Simulation summary

r²SCAN run on La3Rh4Bi2Sb2 (P-3m1) finished: 5p orbital population per Sb atom (occupied states) = 3.5, EF-referenced center of mass of the occupied Sb 5p partial DOS = -3.00 eV
r2SCAN+rVV10 run on YOAt (P4/nmm) finished: 4d orbital population per Y atom (occupied states) = 1.3, centroid of the occupied Y 4d PDOS (E_VBM = 0) = -3.48 eV, 2p orbital population per O atom (occupied states) = 4.9, centroid of the occupied O 2p PDOS (E_VBM = 0) = -3.52 eV, 6p orbital population per At atom (occupied states) = 5.3, centroid of the occupied At 6p PDOS (E_VBM = 0) = -1.75 eV
r²SCAN run on KSmP4O12 (C2/c) finished: 2p orbital population per O atom (occupied states) = 5.0, centroid of the occupied O 2p PDOS (E_VBM = 0) = -2.84 eV
r²SCAN run on SrPdGa (Pnma) finished: 4d orbital population per Pd atom (occupied states) = 9.4, EF-referenced center of mass of the occupied Pd 4d partial DOS = -3.08 eV, 4s orbital population per Ga atom (occupied states) = 1.5, EF-referenced center of mass of the occupied Ga 4s partial DOS = -6.17 eV, 4p orbital population per Ga atom (occupied states) = 2.4, EF-referenced center of mass of the occupied Ga 4p partial DOS = -2.10 eV
r²SCAN run on ordered Cu3Ga0.25Al0.75 (P4/mmm) finished: 3d orbital population per Cu atom (occupied states) = 9.7, EF-referenced center of mass of the occupied Cu 3d partial DOS = -3.51 eV, 4s orbital population per Ga atom (occupied states) = 1.4, EF-referenced center of mass of the occupied Ga 4s partial DOS = -7.19 eV, 4p orbital population per Ga atom (occupied states) = 2.8, EF-referenced center of mass of the occupied Ga 4p partial DOS = -4.10 eV
r²SCAN run on VCrB3 (Cmcm) finished: 3d orbital population per V atom (occupied states) = 3.9, EF-referenced center of mass of the occupied V 3d partial DOS = -3.34 eV, 3d orbital population per Cr atom (occupied states) = 5.1, EF-referenced center of mass of the occupied Cr 3d partial DOS = -2.70 eV, 2p orbital population per B atom (occupied states) = 2.6, EF-referenced center of mass of the occupied B 2p partial DOS = -5.80 eV
r2SCAN+U run on Li4Co3Mn(PO4)4 (Pm) finished: 2p orbital population per O atom (occupied states) = 5.1, centroid of the occupied O 2p PDOS (E_VBM = 0) = -4.34 eV
r²SCAN run on NbFeNiRu (Pmmm) finished: 4d orbital population per Ru atom (occupied states) = 7.4, EF-referenced center of mass of the occupied Ru 4d partial DOS = -2.80 eV
r²SCAN run on Zr4InC2Sb (P-6m2) finished: 2p orbital population per C atom (occupied states) = 3.3, EF-referenced center of mass of the occupied C 2p partial DOS = -3.32 eV, 5s orbital population per Sb atom (occupied states) = 1.6, EF-referenced center of mass of the occupied Sb 5s partial DOS = -9.97 eV, 5p orbital population per Sb atom (occupied states) = 3.5, EF-referenced center of mass of the occupied Sb 5p partial DOS = -3.54 eV
r²SCAN run on YMg3Rh4 (P4/mmm) finished: 4d orbital population per Y atom (occupied states) = 2.3, EF-referenced center of mass of the occupied Y 4d partial DOS = -2.45 eV, 4d orbital population per Rh atom (occupied states) = 8.7, EF-referenced center of mass of the occupied Rh 4d partial DOS = -1.87 eV
r²SCAN run on Ba2Au4AlSi3 (P-4m2) finished: 5p orbital population per Ba atom (occupied states) = 6.0, EF-referenced center of mass of the occupied Ba 5p partial DOS = -13.18 eV, 5d orbital population per Au atom (occupied states) = 9.6, EF-referenced center of mass of the occupied Au 5d partial DOS = -5.25 eV, 3p orbital population per Al atom (occupied states) = 2.4, EF-referenced center of mass of the occupied Al 3p partial DOS = -3.35 eV
r²SCAN run on Mn2Pd6B (Fm-3m) finished: 3d orbital population per Mn atom (occupied states) = 5.4, EF-referenced center of mass of the occupied Mn 3d partial DOS = -3.23 eV, 4d orbital population per Pd atom (occupied states) = 9.3, EF-referenced center of mass of the occupied Pd 4d partial DOS = -3.09 eV, 2p orbital population per B atom (occupied states) = 2.3, EF-referenced center of mass of the occupied B 2p partial DOS = -5.25 eV
r2SCAN+U run on SrMnNpO5 (P-1) finished: 2p orbital population per O atom (occupied states) = 4.8, centroid of the occupied O 2p PDOS (E_VBM = 0) = -3.27 eV
r²SCAN run on α-CuGaO2 finished: 3d orbital population per Cu atom (occupied states) = 9.6, centroid of the occupied Cu 3d PDOS (E_VBM = 0) = -1.58 eV, 4s orbital population per Ga atom (occupied states) = 0.5, centroid of the occupied Ga 4s PDOS (E_VBM = 0) = -7.71 eV, 4p orbital population per Ga atom (occupied states) = 0.7, centroid of the occupied Ga 4p PDOS (E_VBM = 0) = -5.66 eV
r2SCAN+rVV10 run on CdAtBr (P2_1/m) finished: 4d orbital population per Cd atom (occupied states) = 10, centroid of the occupied Cd 4d PDOS (E_VBM = 0) = -8.19 eV, 6p orbital population per At atom (occupied states) = 5.5, centroid of the occupied At 6p PDOS (E_VBM = 0) = -1.68 eV, 4p orbital population per Br atom (occupied states) = 5.6, centroid of the occupied Br 4p PDOS (E_VBM = 0) = -2.62 eV
r2SCAN+rVV10 run on KNa2BiCl6 (R3) finished: 3p orbital population per K atom (occupied states) = 6.0, centroid of the occupied K 3p PDOS (E_VBM = 0) = -11.34 eV, 6s orbital population per Bi atom (occupied states) = 2.0, centroid of the occupied Bi 6s PDOS (E_VBM = 0) = -8.59 eV, 6p orbital population per Bi atom (occupied states) = 1.8, 3p orbital population per Cl atom (occupied states) = 5.6
r²SCAN run on BaZnSn4 (Cmcm) finished: 5p orbital population per Ba atom (occupied states) = 6.0, EF-referenced center of mass of the occupied Ba 5p partial DOS = -14.06 eV, 3d orbital population per Zn atom (occupied states) = 10, EF-referenced center of mass of the occupied Zn 3d partial DOS = -7.39 eV, 5s orbital population per Sn atom (occupied states) = 1.6, EF-referenced center of mass of the occupied Sn 5s partial DOS = -7.07 eV
r²SCAN run on Ti4VRu5 (P4/mmm) finished: 3d orbital population per Ti atom (occupied states) = 2.7, EF-referenced center of mass of the occupied Ti 3d partial DOS = -2.86 eV, 3d orbital population per V atom (occupied states) = 3.7, EF-referenced center of mass of the occupied V 3d partial DOS = -2.71 eV, 4d orbital population per Ru atom (occupied states) = 7.4, EF-referenced center of mass of the occupied Ru 4d partial DOS = -3.21 eV
r²SCAN run on Pd2TiGe (I4/mmm) finished: 4d orbital population per Pd atom (occupied states) = 9.3, EF-referenced center of mass of the occupied Pd 4d partial DOS = -3.89 eV, 3d orbital population per Ti atom (occupied states) = 2.8, EF-referenced center of mass of the occupied Ti 3d partial DOS = -2.51 eV, 4s orbital population per Ge atom (occupied states) = 1.4, EF-referenced center of mass of the occupied Ge 4s partial DOS = -9.42 eV
r2SCAN+rVV10 run on Cs2U2SnTe6 (C2/m) finished: 5p orbital population per Cs atom (occupied states) = 6.0, centroid of the occupied Cs 5p PDOS (E_VBM = 0) = -9.12 eV, 6d orbital population per U atom (occupied states) = 2.4, 5f orbital population per U atom (occupied states) = 2.9, centroid of the occupied U 5f PDOS (E_VBM = 0) = -0.75 eV, 5s orbital population per Sn atom (occupied states) = 1.9
r²SCAN run on Nb4Ir5Zn (P4/mmm) finished: 4d orbital population per Nb atom (occupied states) = 4.1, EF-referenced center of mass of the occupied Nb 4d partial DOS = -2.79 eV, 5d orbital population per Ir atom (occupied states) = 8.0, EF-referenced center of mass of the occupied Ir 5d partial DOS = -3.11 eV, 3d orbital population per Zn atom (occupied states) = 10, EF-referenced center of mass of the occupied Zn 3d partial DOS = -7.11 eV
r2SCAN+rVV10 run on Ca(H2PO4)2·H2O (P-1) finished: 1s orbital population per H atom (occupied states) = 0.4, centroid of the occupied H 1s PDOS (E_VBM = 0) = -6.94 eV, 3p orbital population per P atom (occupied states) = 1.1, centroid of the occupied P 3p PDOS (E_VBM = 0) = -4.92 eV, 2p orbital population per O atom (occupied states) = 5.0, centroid of the occupied O 2p PDOS (E_VBM = 0) = -2.70 eV
r²SCAN run on Lu5NiPb3 (P6_3/mcm) finished: 6s orbital population per Pb atom (occupied states) = 1.4, EF-referenced center of mass of the occupied Pb 6s partial DOS = -9.20 eV, 6p orbital population per Pb atom (occupied states) = 3.1, EF-referenced center of mass of the occupied Pb 6p partial DOS = -2.48 eV
r²SCAN run on LaAu2Al5 (Immm) finished: 5d orbital population per La atom (occupied states) = 2.2, EF-referenced center of mass of the occupied La 5d partial DOS = -2.79 eV, 4f orbital population per La atom (occupied states) = 0.2, EF-referenced center of mass of the occupied La 4f partial DOS = -1.60 eV, 5d orbital population per Au atom (occupied states) = 9.5, EF-referenced center of mass of the occupied Au 5d partial DOS = -6.36 eV
r2SCAN+U run on Mn3VO8 (Cmc2_1) finished: 3d orbital population per Mn atom (occupied states) = 4.8, centroid of the occupied Mn 3d PDOS (E_VBM = 0) = -4.84 eV, 3d orbital population per V atom (occupied states) = 2.9, centroid of the occupied V 3d PDOS (E_VBM = 0) = -3.54 eV, 2p orbital population per O atom (occupied states) = 4.9, centroid of the occupied O 2p PDOS (E_VBM = 0) = -3.90 eV
r²SCAN run on Zr2SnP (R3m) finished: 3p orbital population per P atom (occupied states) = 3.6, EF-referenced center of mass of the occupied P 3p partial DOS = -4.27 eV
r²SCAN run on Y6AuIn5 (Cmmm) finished: 4d orbital population per Y atom (occupied states) = 2.1, EF-referenced center of mass of the occupied Y 4d partial DOS = -2.11 eV, 5d orbital population per Au atom (occupied states) = 9.6, EF-referenced center of mass of the occupied Au 5d partial DOS = -4.71 eV, 5s orbital population per In atom (occupied states) = 1.2, EF-referenced center of mass of the occupied In 5s partial DOS = -5.91 eV
r²SCAN run on CaPdPtIn2 (P4/nmm) finished: 5p orbital population per In atom (occupied states) = 2.2, EF-referenced center of mass of the occupied In 5p partial DOS = -3.05 eV
r2SCAN+rVV10 run on K2U2HfS6 (C2/m) finished: 3p orbital population per S atom (occupied states) = 4.7, EF-referenced center of mass of the occupied S 3p partial DOS = -3.94 eV
r²SCAN run on Zr4Co2N (Fd-3m) finished: 4d orbital population per Zr atom (occupied states) = 3.0, EF-referenced center of mass of the occupied Zr 4d partial DOS = -2.12 eV, 3d orbital population per Co atom (occupied states) = 7.8, EF-referenced center of mass of the occupied Co 3d partial DOS = -2.05 eV, 2p orbital population per N atom (occupied states) = 4.1, EF-referenced center of mass of the occupied N 2p partial DOS = -4.72 eV
r²SCAN run on Ni2Rh2Zn3 (C2/m) finished: 3d orbital population per Ni atom (occupied states) = 9.0, EF-referenced center of mass of the occupied Ni 3d partial DOS = -1.53 eV, 4d orbital population per Rh atom (occupied states) = 8.7, EF-referenced center of mass of the occupied Rh 4d partial DOS = -2.31 eV, 3d orbital population per Zn atom (occupied states) = 10, EF-referenced center of mass of the occupied Zn 3d partial DOS = -7.19 eV
r²SCAN run on Y3Mg3IrZn2 (P-62m) finished: 4d orbital population per Y atom (occupied states) = 2.4, EF-referenced center of mass of the occupied Y 4d partial DOS = -1.62 eV, 5d orbital population per Ir atom (occupied states) = 8.5, EF-referenced center of mass of the occupied Ir 5d partial DOS = -2.33 eV, 3d orbital population per Zn atom (occupied states) = 9.9, EF-referenced center of mass of the occupied Zn 3d partial DOS = -7.21 eV